Simulation summary

Formula	Space group	Functional	Small-sphere absorption in water over the 400–700 nm range [μm²/μm³]	Small-sphere absorption in water over the 700–1350 nm range [μm²/μm³]
La2PtGe3	#69	r²SCAN	13	5.8